DFT results

D03 Cu<sub>3</sub>Al, lead substitutional on aluminum, 1-in-8 replacement; SG4 (remark: doubtful: it includes the strain energy of another functional's geometry); substitution energy: 2.0 eV
MgCoGe in P4/nmm, #129, rhodium substitutional on cobalt, 1-in-8 replacement; HSE; substitution energy: -1.6 eV
RuPt in C2/m, #12, nickel substitutional on platinum, 1-in-18 replacement; SevenNet-0 (machine-learned potential); substitution energy: 0.0 eV
β-Ti<sub>3</sub>Au in Pm-3n, #223, lead substitutional on gold, 1-in-8 replacement; r2SCAN+SOC; substitution energy: 1.1 eV
ScRh<sub>2</sub>NiB in P4/mmm, #123, cobalt substitutional on rhodium, 1-in-12 replacement; r2SCAN+rVV10; substitution energy: 1.1 eV
BaZn6Si2 in P4/mmm, Hg substituting for Zn (12-fold site), 1 in 24; HSE; substitution energy: -0.1 eV
ordered Mg<sub>0.25</sub>Cd<sub>0.75</sub>S<sub>0.75</sub>Te<sub>0.25</sub> in Cm, #8, antimony substitutional on tellurium (next to 3 Cd and 1 Mg), 1-in-4 replacement; MACE-MPA-0 (machine-learned potential); substitution energy: 1.3 eV
ordered W<sub>0.25</sub>Mo<sub>0.75</sub>Se<sub>1.25</sub>Te<sub>0.75</sub> in P1, #1, arsenic substitutional on tellurium (next to 2 Mo and 1 W), 1-in-6 replacement; HSE06+D3(BJ) (remark: doubtful: it includes the strain energy of another functional's geometry); substitution energy: 0.8 eV
1T-platinum disulphide, calcium substitutional on platinum, 1-in-9 replacement; r2SCAN+rVV10 (remark: doubtful); substitution energy: -0.8 eV
ordered Sn<sub>0.2</sub>Ge<sub>0.8</sub> in Cm, #8, aluminum substitutional on tin (site 1 of 2), 1-in-6 replacement; WC (remark: doubtful: it includes the strain energy of another functional's geometry); substitution energy: 0.1 eV
scandium oxide fluoride in Fddd, #70, magnesium substitutional on scandium, 1-in-8 replacement; r²SCAN (remark: doubtful); substitution energy: 5.3 eV
silver thioaluminate in P3m1, #156, arsenic substitutional on silver, 1-in-9 replacement; r²SCAN; substitution energy: 1.7 eV